Computed values

Ni5Sb(PO4)6 [R3, No. 146] by r2SCAN+U -> magnetization M 0.00 μB/atom